Calculated properties

1. W(110), with half a layer of O in threefold hollows (2×1), reaction [C4H9S]* + MoCl5 → Cl* + [C4H9S]MoCl4* at a full inhibitor layer of butanethiol (bound by BuSH → C4H9S* + ½ H2; 5.3 per nm²), less one molecule per cell,, 1.70 nm² cell, gas at 10 Pa: transition-state theory on rev-vdW-DF2//r²SCAN+rVV10 (remark: not checked against measurements; each molecule is taken to wait as the bound ion; from a constrained structure, not a true saddle; the reference layer relaxed to a lower form; the top may be a constrained point on the way into the layer; with estimated vibrations) log10 of the reverse rate constant in s⁻¹ (400 °C) 10.8
2. bare Cu(111) surface, (benzene)(1,3-cyclohexadiene)ruthenium adsorbed on a full inhibitor layer of aniline (bound by aniline → C6H6N* + ½ H2; 5.4 per nm²), A = 1.48 nm² per cell: optB88-vdW//r²SCAN+rVV10 (remark: not checked against measurements) molecular adsorption energy (negative if bound) -0.61 eV
3. α-cristobalite SiO2(101) with 4.9 Cl per nm², reaction Cl* + Hf(NEtMe)4 → NEtMe* + HfCl(NEtMe)3 (Hf(NEtMe)4 = tetrakis(ethylmethylamido)hafnium), 1.63 nm² cell: r²SCAN+rVV10 lower bound on the transition state's imaginary frequency 90 cm-1, zero-point correction to the transition-state energy (relative to the separated reactants) 0.09 eV
4. bare Ru(0001) surface, reaction [C4H11O3Si]H* + HfCl4 → [C4H11O3Si]HfCl3* + HCl at a full inhibitor layer of butyltrihydroxysilane (bound by Si(nBu)(OH)3 → SiC4H11O3* + ½ H2; 5.1 per nm²), A = 1.57 nm² per cell: r²SCAN+rVV10 Bader charge of the reacting O atom at the transition state -1.49 e, Bader charge of the reacting H atom at the transition state 0.40 e, Bader charge of the reacting Hf atom at the transition state 2.49 e, Bader charge of the reacting Cl atom at the transition state -0.40 e
5. β-Si3N4(0001) with 6.0 OH and 6.0 NH per nm², carrying the product of O-H* + Ru(acac)2(CO)2 → O-Ru(acac)(CO)2* + Hacac, H2 adsorbed, A = 1.50 nm² per cell: ωB97M-V//r²SCAN+rVV10 (remark: not checked against measurements; the precursor's own reaction is doubtful; the slab has a lower form) molecular adsorption energy (negative if bound) -0.40 eV
6. bare amorphous HfO$_2$ substrate, reaction Mo(CO)6 → Mo(CO)5* + CO, A = 1.19 nm² per cell: r²SCAN+rVV10 (remark: one patch of a glass that a learned potential made) Mo-O distance at the transition state (a bond that the reaction forms) 2.70 Å, Mo-C distance at the transition state (a bond that the reaction breaks) 2.58 Å, lower bound on the transition state's imaginary frequency 157 cm-1, zero-point correction to the transition-state energy (relative to the separated reactants) -0.02 eV
7. hydrogen-terminated 4H-SiC(0001) surface with one H bonded to each topmost Si, reaction Si-H* + Hf(OtBu)4 → Si-Hf(OtBu)3* + tBuOH (Hf(OtBu)4 = tetrakis(tert-butoxo)hafnium), A = 1.56 nm² per cell: rev-vdW-DF2//r²SCAN+rVV10 (remark: not checked against measurements; on the hexagonally stacked one of this polytype's two terraces) reaction energy (from the separated reactants to the separated products) 0.93 eV
8. clean (100) surface of TiN, reaction [C5H4N]* + MoO2Cl2 → Cl* + [C5H4N]MoO2Cl* at a full inhibitor layer of pyridine (bound by pyridine → C5H4N* + ½ H2; 4.5 per nm²), 10 Pa gas pressure, 1.78 nm² cell: transition-state theory on r²SCAN+rVV10 (remark: not checked against measurements; from a constrained structure, not a true saddle; the adsorbed precursor is ionized, so this holds only at about one per cell; the top may be a constrained point on the way into the layer; with estimated vibrations) log10 of the prefactor of the reaction from the adsorbed state in s⁻¹ (400 °C) 10.5, log10 of the rate constant of the reaction from the adsorbed state in s⁻¹ (400 °C) -4.8
9. amorphous WO3 with 4.1 OH per nm² (a model of tungsten's native oxide), carrying the product of O-H* + Ru(EtCp)(NC4H4) → O-Ru(EtCp)* + pyrrole, reaction Ru(EtCp)* + H2 → RuH* + EtCpH, 10 Pa gas pressure, 1.46 nm² cell: transition-state theory on rev-vdW-DF2//r²SCAN+rVV10 (remark: not checked against measurements; a structure isn't fully relaxed; one patch of a glass that a learned potential made; the reference surface relaxed to a lower form; with estimated vibrations) Arrhenius activation energy of desorption of the gaseous product (250 °C) 3.26 eV, log10 of the rate constant of desorption of the gaseous product in s⁻¹ (250 °C) -12.5